Zn2SiSe4 [#121] by r2SCAN -> shear modulus 25 GPa, Young's modulus 62 GPa
SrSi6N8 [Imm2] by r2SCAN -> shear modulus 109 GPa, Young's modulus 268 GPa
PdRuZr4 [#123] by r2SCAN -> shear modulus 57 GPa, Young's modulus 150 GPa
Rh7Er3P4 [#12] by r2SCAN -> shear modulus 82 GPa, Young's modulus 213 GPa
RbNaO [P4/nmm] by r2SCAN+rVV10 -> shear modulus 20 GPa, Young's modulus 51 GPa
Y3AsSe2 [Immm] by r2SCAN+rVV10 -> shear modulus 49 GPa, Young's modulus 124 GPa
orthorhombic oxovanadium(IV) sulfate by r2SCAN+U -> shear modulus 45 GPa, Young's modulus 109 GPa
NbSr3O6 [#14] by r2SCAN -> shear modulus 45 GPa, Young's modulus 117 GPa
ZnHf2B2 [#65] by r2SCAN -> shear modulus 137 GPa, Young's modulus 325 GPa
Ag2S [Cmcm] by r2SCAN -> shear modulus 9 GPa, Young's modulus 26 GPa
KIn2Sb2 [P63/mmc] by r2SCAN+rVV10 -> shear modulus 12 GPa, Young's modulus 32 GPa
ZrCu2Te3 [#12] by r2SCAN -> shear modulus 24 GPa, Young's modulus 60 GPa
Zn2MgTe3 [#44] by r2SCAN+rVV10 -> shear modulus 20 GPa, Young's modulus 52 GPa
half-Heusler ZnNiSb by r2SCAN -> shear modulus 41 GPa, Young's modulus 110 GPa
TiP2 (titanium diphosphide) [#62] by r2SCAN -> shear modulus 96 GPa, Young's modulus 234 GPa
Mo2TiIn18O36 [#1] by r2SCAN -> shear modulus 56 GPa, Young's modulus 149 GPa